Calculated properties

| Compound | Case | Method | Remark | Result |
|---|---|---|---|---|
| N_O defect in a-In-Ga-Zn-O with a cation ratio of In:Ga:Zn = 1:2:1 | on the oxygen site formerly bound to zinc at 1.99 Å, indium at 2.16 and 2.23 Å and gallium at 2.18 Å, Fermi energy at the conduction band edge, with respect to ½N2 and ½O2 | DFT (r2SCAN) | a learned potential made the glass; not checked against measurements, and a related check on crystals missed; a single hole may be bound too weakly; one site in one model | E_f (q = 0) 4.46 eV |
| H interstitial defect in amorphous Ga2O3 | averaged over sites, Fermi level at EC, chemical potential from ½H2 | HSE06 (relaxed in HSE06) | a learned potential made the glass; not checked against measurements | E_f (q = +1) 0.22 eV; E_f (q = -1) 0.26 eV; E_form at charge -1 (only hydride sites included at charge -1) 0.51 eV |